Compound; Space group; Case; Functional; Remark; Result
Nb3Si2; P4/mbm; (100) surface, 16.8 Å film; r²SCAN; -; "mean distance to the nearest neighbour 2.534 Å; distance between the film's outermost nuclei 15.29 Å; shortest distance between two atoms 2.420 Å"
IrRhZnGa; F-43m; (110) surface, 6.3 Å film; r²SCAN; -; "mean distance to the nearest neighbour 2.555 Å; distance between the film's outermost nuclei 4.525 Å; shortest distance between two atoms 2.509 Å"
(100)-oriented MnCs₂F₂Cl₄ surface; I4/mmm; 13.8 Å film; HSE; -; "mean distance to the nearest neighbour 2.351 Å; distance between the film's outermost nuclei 13.42 Å; shortest distance between two atoms 1.794 Å"
Li2PtAl; F-43m; (110) surface, 8.5 Å film; r²SCAN; -; "mean distance to the nearest neighbour 2.527 Å; distance between the film's outermost nuclei 6.932 Å; shortest distance between two atoms 2.450 Å"
(010)-oriented ZnCd₄S₃Se₂ surface; Cm; 8.2 Å film; HSE; -; "mean distance to the nearest neighbour 2.446 Å; distance between the film's outermost nuclei 6.916 Å; shortest distance between two atoms 2.280 Å"
(010)-oriented ordered LaP₀.₂As₀.₈ surface; Immm; 9.1 Å film; r²SCAN; -; "mean distance to the nearest neighbour 3.028 Å; distance between the film's outermost nuclei 6.148 Å; shortest distance between two atoms 2.969 Å"
Ti3Mo2Pt; Cmmm; (010) surface, 13.2 Å film; r²SCAN; -; "mean distance to the nearest neighbour 2.658 Å; distance between the film's outermost nuclei 11.11 Å; shortest distance between two atoms 2.615 Å"
(11-20)-oriented TiLu₂MgO₆ surface; R-3; 10.9 Å film; HSE; -; "mean distance to the nearest neighbour 1.985 Å; distance between the film's outermost nuclei 9.925 Å; shortest distance between two atoms 1.820 Å"
(11-20)-oriented InAu₂SbBi₂ surface; R3m; 9.4 Å film; GGA-PBEsol; -; "mean distance to the nearest neighbour 2.815 Å; distance between the film's outermost nuclei 7.305 Å; shortest distance between two atoms 2.737 Å"
BaAuO2; R-3m; (11-20) surface, 4.2 Å film; r²SCAN; -; "mean distance to the nearest neighbour 2.057 Å; distance between the film's outermost nuclei 1.974 Å; shortest distance between two atoms 1.906 Å"
(11-20)-oriented Zn₃Mg₂Se₂Te₃ surface; R3m; 6.4 Å film; HSE; -; "mean distance to the nearest neighbour 2.550 Å; distance between the film's outermost nuclei 4.980 Å; shortest distance between two atoms 2.415 Å"
Sc2Ni6Si; -; (100) film, about 8 Å thick (on the ordered crystal's own axes), with Pt for the outermost Ni; GGA-PBEsol; -; "mean distance to the nearest neighbour 2.369 Å; height between the outermost atoms 7.881 Å; distance from a replaced site to the nearest atom of the rest of the film 2.347 Å"
Cd2HgSSe2; Cmc21; (100) surface, 12.8 Å film; HSE; -; "mean distance to the nearest neighbour 2.567 Å; distance between the film's outermost nuclei 11.10 Å; shortest distance between two atoms 2.507 Å"
(110)-oriented NiCoAs surface; F-43m; 3.8 Å film; r²SCAN; -; "mean distance to the nearest neighbour 2.311 Å; distance between the film's outermost nuclei 2.149 Å; shortest distance between two atoms 2.306 Å"
(001)-oriented Pb₄SSe₂Te surface; C2/m; 7.1 Å film; r²SCAN; doubtful: the cell's symmetry or starting geometry may have kept it from a lower structure; "mean distance to the nearest neighbour 2.834 Å; distance between the film's outermost nuclei 6.666 Å; shortest distance between two atoms 2.638 Å"
(001)-oriented Fe₂NiSe₄ surface; C2/m; 15.6 Å film; GGA-PBEsol; -; "mean distance to the nearest neighbour 2.326 Å; distance between the film's outermost nuclei 15.15 Å; shortest distance between two atoms 2.217 Å"
(001)-oriented Al₃Mo₅ surface; I4/mcm; 4.4 Å film; r²SCAN; -; "mean distance to the nearest neighbour 2.531 Å; distance between the film's outermost nuclei 3.059 Å; shortest distance between two atoms 2.364 Å"
(11-20)-oriented ordered Cd₀.₄Zn₀.₆Se surface; R3m; 6.1 Å film; HSE; -; "mean distance to the nearest neighbour 2.457 Å; distance between the film's outermost nuclei 4.668 Å; shortest distance between two atoms 2.395 Å"
(110)-oriented Ir₈Nb surface; I4/mmm; 5.8 Å film; r²SCAN; -; "mean distance to the nearest neighbour 2.659 Å; distance between the film's outermost nuclei 3.702 Å; shortest distance between two atoms 2.657 Å"
Bi2Sb2SeSTe4; -; sheet; r²SCAN; -; "mean distance to the nearest neighbour 2.911 Å; height between the outermost atoms 7.144 Å; lattice constant a 4.239 Å; lattice constant b 7.393 Å; mean distance from Se to its 6 nearest neighbours 3.063 Å; mean distance from S to its 6 nearest neighbours 3.022 Å"
(100)-oriented GaAg₈ surface; I4/mmm; 8.5 Å film; r²SCAN; -; "mean distance to the nearest neighbour 2.803 Å; distance between the film's outermost nuclei 7.014 Å; shortest distance between two atoms 2.758 Å"
(110)-oriented Zn₂Y₃Si₄ surface; C2/m; 11.3 Å film; r²SCAN; -; "mean distance to the nearest neighbour 2.558 Å; distance between the film's outermost nuclei 10.46 Å; shortest distance between two atoms 2.328 Å"
(100)-oriented CuMgBa surface; P4/nmm; 10.8 Å film; r²SCAN; -; "mean distance to the nearest neighbour 2.880 Å; distance between the film's outermost nuclei 8.706 Å; shortest distance between two atoms 2.607 Å"
(100)-oriented RuThSi₃ surface; I4mm; 6.3 Å film; r²SCAN; -; "mean distance to the nearest neighbour 2.499 Å; distance between the film's outermost nuclei 4.356 Å; shortest distance between two atoms 2.278 Å"
MgIrZn; I4mm; (110) surface, 4.4 Å film; r²SCAN; -; "mean distance to the nearest neighbour 2.584 Å; distance between the film's outermost nuclei 3.321 Å; shortest distance between two atoms 2.539 Å"
(100)-oriented Sc₂Ba₂Sb₂P surface; I4/mmm; 7.4 Å film; r²SCAN; -; "mean distance to the nearest neighbour 2.859 Å; distance between the film's outermost nuclei 5.404 Å; shortest distance between two atoms 2.469 Å"
(11-20)-oriented Ca₃SeC₃ surface; P-6m2; 6.1 Å film; HSE; -; "mean distance to the nearest neighbour 2.022 Å; distance between the film's outermost nuclei 4.357 Å; shortest distance between two atoms 1.323 Å"
MgPt3Ga3; R-3; (10-11) surface, 11.0 Å film; r²SCAN; -; "mean distance to the nearest neighbour 2.509 Å; distance between the film's outermost nuclei 9.891 Å; shortest distance between two atoms 2.437 Å"
(100)-oriented CoTi₄ surface; I4/m; 7.0 Å film; r²SCAN; -; "mean distance to the nearest neighbour 2.481 Å; distance between the film's outermost nuclei 6.145 Å; shortest distance between two atoms 2.401 Å"
(0001)-oriented Ga₃Pt₃Sc surface; R-3; 11.7 Å film; r²SCAN; -; "mean distance to the nearest neighbour 2.531 Å; distance between the film's outermost nuclei 10.90 Å; shortest distance between two atoms 2.488 Å"
(100)-oriented MnTl₂SiSe₄ surface; I-42m; 11.9 Å film; HSE; not the ground state; "mean distance to the nearest neighbour 2.566 Å; distance between the film's outermost nuclei 10.58 Å; shortest distance between two atoms 2.270 Å"
copper(I) oxide (Cu₂O); P4₃2₁2; (101) facet, 3.5 Å film; r²SCAN; -; "mean distance to the nearest neighbour 1.843 Å; distance between the film's outermost nuclei 2.892 Å; shortest distance between two atoms 1.808 Å"